Simulation summary

Within r2SCAN+SOC, Sc4Y4As4BiSb3 (#160) (remark: doubtful: it includes the strain energy of another functional's geometry) is found to have an E_mix (ref. ScYAsSb and ScYAsBi, both R3m) of 0.552 meV atom⁻¹.